DFT (r2SCAN) predicts that Au6In2Sb (P-3m1) has an imaginary part of the interband dielectric function at 0.5 eV of 119, an imaginary part of the interband dielectric function at 0.75 eV of 51, an imaginary part of the interband dielectric function at 1 eV of 33, an imaginary part of the interband dielectric function at 1.25 eV of 25, an imaginary part of the interband dielectric function at 1.5 eV of 22 and an imaginary part of the interband dielectric function at 2 eV of 17.

DFT (r2SCAN) predicts that Mg6PtZn5 (P2/m) has an imaginary part of the interband dielectric function at 3 eV of 6.8 and an imaginary part of the interband dielectric function at 5 eV of 2.7.

DFT (r2SCAN) predicts that Ti3Ni2IrAl3 (P-62m) has an imaginary part of the interband dielectric function at 3 eV of 17 and an imaginary part of the interband dielectric function at 5 eV of 7.8.

DFT (r2SCAN) gives VMoB4 (Immm) an imaginary part of the interband dielectric function at 0.5 eV of 99, an imaginary part of the interband dielectric function at 0.75 eV of 58, an imaginary part of the interband dielectric function at 1 eV of 64, an imaginary part of the interband dielectric function at 1.25 eV of 46, an imaginary part of the interband dielectric function at 1.5 eV of 37 and an imaginary part of the interband dielectric function at 2 eV of 17.

DFT (r2SCAN) gives CrUS3 (Pnma) an imaginary part of the interband dielectric function at 0.5 eV of 8.5, an imaginary part of the interband dielectric function at 0.75 eV of 10, an imaginary part of the interband dielectric function at 1 eV of 6.3, an imaginary part of the interband dielectric function at 1.25 eV of 4.9, an imaginary part of the interband dielectric function at 1.5 eV of 5.1 and an imaginary part of the interband dielectric function at 2 eV of 4.3.

r²SCAN+rVV10 gives LaY2ScAs4 (P2/m) an imaginary part of the interband dielectric function at 0.5 eV of 1.2, an imaginary part of the interband dielectric function at 0.75 eV of 4.4, an imaginary part of the interband dielectric function at 1 eV of 9.6, an imaginary part of the interband dielectric function at 1.25 eV of 12, an imaginary part of the interband dielectric function at 1.5 eV of 13 and an imaginary part of the interband dielectric function at 2 eV of 10.

r²SCAN+rVV10 predicts that Y3GeTe2 (C2/c) has an imaginary part of the interband dielectric function at 0.5 eV of 3.9, an imaginary part of the interband dielectric function at 0.75 eV of 3.4, an imaginary part of the interband dielectric function at 1 eV of 2.8, an imaginary part of the interband dielectric function at 1.25 eV of 2.1, an imaginary part of the interband dielectric function at 1.5 eV of 6.6 and an imaginary part of the interband dielectric function at 2 eV of 7.6.

DFT (r2SCAN) predicts that ZrTi2 (Cmcm) has an imaginary part of the interband dielectric function at 3 eV of 16 and an imaginary part of the interband dielectric function at 5 eV of 6.9.

DFT (r2SCAN) gives Sr2CuAu4Ge3 (P-4m2) an imaginary part of the interband dielectric function at 3 eV of 8.5 and an imaginary part of the interband dielectric function at 5 eV of 6.0.

DFT (r2SCAN) gives BaAu4In6 (P-6m2) an imaginary part of the interband dielectric function at 3 eV of 11 and an imaginary part of the interband dielectric function at 5 eV of 3.0.

DFT (r2SCAN) gives ScTiRh2 (P4/mmm) an imaginary part of the interband dielectric function at 0.5 eV of 39, an imaginary part of the interband dielectric function at 0.75 eV of 33, an imaginary part of the interband dielectric function at 1 eV of 30, an imaginary part of the interband dielectric function at 1.25 eV of 29, an imaginary part of the interband dielectric function at 1.5 eV of 21 and an imaginary part of the interband dielectric function at 2 eV of 14.

DFT (r2SCAN) predicts that Sr2AgSn6 (Amm2) has an imaginary part of the interband dielectric function at 0.5 eV of 58, an imaginary part of the interband dielectric function at 0.75 eV of 39, an imaginary part of the interband dielectric function at 1 eV of 36, an imaginary part of the interband dielectric function at 1.25 eV of 24, an imaginary part of the interband dielectric function at 1.5 eV of 18 and an imaginary part of the interband dielectric function at 2 eV of 17.